DFT results

At the r2SCAN level, B2Co2Sr in Fddd shows a density ρ of 5.887 g/cm3, an average nearest-neighbour interatomic distance of 2.168 Å, a lattice parameter along the a axis of 5.727 Å, a b of 8.872 Å, a c-axis lattice parameter of 10.09 Å and a mean distance d_avg of the 4 nearest atoms from the Co site of 2.000 Å.

At the HSE06 level, Br4CsF2TlV in I-4m2 shows a density ρ of 4.321 g/cm3, an average nearest-neighbour interatomic distance of 2.518 Å, a lattice parameter along the a axis of 7.701 Å, a c-axis lattice parameter of 9.665 Å and a mean distance d_avg of the 12 nearest atoms from the Tl site of 3.733 Å.

According to r2SCAN+rVV10, ReSnTe4 in P2/m has a density ρ of 8.000 g/cm3, an average nearest-neighbour interatomic distance of 2.725 Å, a lattice parameter along the a axis of 6.131 Å, a b of 3.648 Å, a c-axis lattice parameter of 7.605 Å and a lattice angle β of the conventional cell of 95.72 degrees.

At the PBEsol level, BaHgSi in P63/mmc shows a density ρ of 7.145 g/cm3, an average nearest-neighbour interatomic distance of 2.921 Å, a lattice parameter along the a axis of 4.514 Å, a c-axis lattice parameter of 9.641 Å and a mean distance d_avg of the 3 nearest atoms from the Hg site of 2.606 Å.

At the PBEsol level, Cd2FeRh4Zn in P4/mmm (remark: not the ground state) shows a density ρ of 10.78 g/cm3, an average nearest-neighbour interatomic distance of 2.661 Å, a lattice parameter along the a axis of 4.351 Å, a c-axis lattice parameter of 6.166 Å and a mean distance d_avg of the 8 nearest atoms from the Cd site of 2.666 Å.

According to HSE06, As2Na6O12SbTl3 in I222 has a density ρ of 5.132 g/cm3, an average nearest-neighbour interatomic distance of 2.030 Å, a lattice parameter along the a axis of 5.782 Å, a b of 7.836 Å, a c-axis lattice parameter of 17.35 Å and an average distance from the Tl site to the atoms in its nearest-neighbour shell of 2.928 Å.

According to r2SCAN, HgPbS2 in P3m1 has a density ρ of 6.413 g/cm3, an average nearest-neighbour interatomic distance of 2.636 Å, a lattice parameter along the a axis of 4.213 Å, a c-axis lattice parameter of 7.950 Å and a mean distance d_avg of the 4 nearest atoms from the Hg site of 2.578 Å.

At the HSE06 level, MgMn2SSe2 in Imm2 (remark: not the ground state) shows a density ρ of 3.577 g/cm3, an average nearest-neighbour interatomic distance of 2.519 Å, a lattice parameter along the a axis of 4.143 Å, a b of 4.152 Å, a c-axis lattice parameter of 17.50 Å and a mean distance d_avg of the 4 nearest atoms from the Mn site of 2.544 Å.